formula	symmetry	system	method	result
Cs<sub>2</sub>BaH<sub>4</sub>	I4/mmm, #139	-	WC	incompressibility 15 GPa
YSc<sub>3</sub>As<sub>3</sub>S	Amm2, #38	-	hybrid DFT (HSE06)	DOS near E<sub>F</sub> (about ±0.4 eV) 0.208 states/eV per atom; highest Γ-point phonon frequency of the simulation cell 285.1 cm-1; enthalpy of mixing ΔH<sub>mix</sub> from the Cmmm end members Sc<sub>4</sub>As<sub>3</sub>S and Y<sub>4</sub>As<sub>3</sub>S 11.44 meV/atom
Ba<sub>2</sub>MgAl<sub>7</sub>	P-4m2, #115	in the unit cell of Ba<sub>2</sub>ZnAl<sub>7</sub>	HSE03	calculated electronic band gap 0.0 eV
MgCu<sub>2</sub>HfTe<sub>4</sub>	I-42m, #121	ε<sub>biax</sub> = -2% in the (001) plane	PET-OMAD-S (machine-learned potential)	mean atomic volume 29 Å^3/atom